| compound | space group | method | result |
|---|---|---|---|
| KLaReTcO6 | P-6m2, #187 | HSE06 hybrid DFT | calculated min. direct gap 1.68 eV; mass per unit volume 7.26 g cm⁻³; decomposition energy (negative if stable) 161 meV per atom |
| CdTeO2F2 | I41md | r2SCANh | calculated min. direct gap 4.74 eV; calculated band gap with SOC 4.70 eV; mass per unit volume 5.50 g cm⁻³; decomposition energy (negative if stable) 119 meV per atom |
| tin tungsten selenide SnWSe5 | P3, #143 | r2SCAN+rVV10 | calculated min. direct gap 0.28 eV |
| TaVO3F4 | P3m1, #156 | HSE06 hybrid DFT | calculated min. direct gap 4.58 eV |
| Cs2S | P63/mmc | HSE06 hybrid DFT | calculated min. direct gap 3.03 eV |
| scandium carbodiimide (Sc2(CN2)3) | R-3c, #167 | HSE06 hybrid DFT | calculated min. direct gap 4.71 eV |
| Ba2Mn3CuSb3Te | P4/nmm, #129 | HSE06 hybrid DFT | calculated min. direct gap 0.86 eV; calculated band gap with SOC 0.74 eV |
| Sr2HI2 | P-4m2, #115 | rev-vdW-DF2 | calculated min. direct gap 0.96 eV |
| LiSbS2 | P-3m1 | HSE06 hybrid DFT | calculated min. direct gap 1.61 eV |
| CsFeMoO5 | Pnma | HSE06 hybrid DFT | calculated min. direct gap 4.20 eV |
| KTcO(AsO4) | C2/c, #15 | HSE06 hybrid DFT | calculated min. direct gap 2.50 eV |
| lithium niobium oxide Li11Nb12O36 | P1, #1 | HSE06 hybrid DFT | calculated min. direct gap 2.55 eV |